Computed values

[PET-OMat-S+D3(BJ) (machine-learned potential)] LuAgSSe [#12] (remark: without LO-TO splitting): highest optical phonon frequency at Γ = 264 1/cm
[HSE06 hybrid DFT] Mo3Pt2NiSi3 [P3m1] (remark: without LO-TO splitting): highest optical phonon frequency at Γ = 376 1/cm
[PET-OMAD-S (machine-learned potential)] Cu2PbSeS2 [Cc] (remark: without LO-TO splitting): highest optical phonon frequency at Γ = 301 1/cm
[PET-OMat-S (machine-learned potential)] ZnAlGaSe₂Te₂ [#5] (remark: without LO-TO splitting): highest optical phonon frequency at Γ = 326 1/cm
[DFT (PBEsol)] La₃AsS₃ [#11] (remark: without LO-TO splitting): highest optical phonon frequency at Γ = 316 1/cm
[MACE-MPA-0 (machine-learned potential)] CoNiAl [#107] (remark: without LO-TO splitting): highest optical phonon frequency at Γ = 289 1/cm
[PET-MAD-S 1.6 (machine-learned potential)] Sn₃P₂Se₆ [#147] (remark: without LO-TO splitting): highest optical phonon frequency at Γ = 355 1/cm
[SevenNet-0 (machine-learned potential)] CsKPdSi2 [P-6m2] (remark: without LO-TO splitting): highest optical phonon frequency at Γ = 631 1/cm
[PET-OMat-S (machine-learned potential)] CsRbCa₂As₂ [#99] (remark: without LO-TO splitting): highest optical phonon frequency at Γ = 208 1/cm
[r2SCAN meta-GGA] Li3VSSe3 [R3m] (remark: without LO-TO splitting): highest optical phonon frequency at Γ = 505 1/cm
[DFT (PBEsol)] Pd₆CoSi₇ [#123] (remark: without LO-TO splitting): highest optical phonon frequency at Γ = 387 1/cm
[DFT (PBEsol)] GaBPAs [#160] (remark: without LO-TO splitting): highest optical phonon frequency at Γ = 713 1/cm
[DFT (PBEsol)] CeSc2In3 [P4/mmm] (remark: without LO-TO splitting): highest optical phonon frequency at Γ = 195 1/cm
[rVV10] C₄F₁₂O₅Sb₂ [#15], at a pressure of 2 GPa (remark: without LO-TO splitting): highest optical phonon frequency at Γ = 1577 1/cm
[DFT (PBEsol)] Y₃Co₃Ge [#63] (remark: without LO-TO splitting): highest optical phonon frequency at Γ = 234 1/cm
[r2SCAN meta-GGA] CaZnSeTe [#160] (remark: without LO-TO splitting): highest optical phonon frequency at Γ = 249 1/cm